Simulation summary

HSE06 predicts that the Sb(In) defect in rhombohedral ZnInGaO4 (space group R3m) (ordered structure, +2 charge state) has a distance from Sb to O (the 5 nearest O) of 2.01 Å, a stretching force constant between Sb and O (the 5 nearest O) of 9.2 eV/Å², a distance from Sb to O (the 6th nearest O) of 2.01 Å and a stretching force constant between Sb and O (the 6th nearest O) of 8.6 eV/Å².